| Crystal | Space group | Functional | Mean distance from Lu to its nearest neighbour [Å] |
|---|---|---|---|
| YLuSc2In2O | Cmcm | DFT (r2SCAN) | 2.545 |
| LaLuCr2CSi2 | Cmcm | DFT (r2SCAN) | 2.336 |